formula & symmetry & theory & nearest neighbours (Ti–Cl) [Å] \\
\hline
TiCl$_{2}$ (titanium(II) chloride) & Pc & r2SCAN+U+rVV10 & 2.53 \\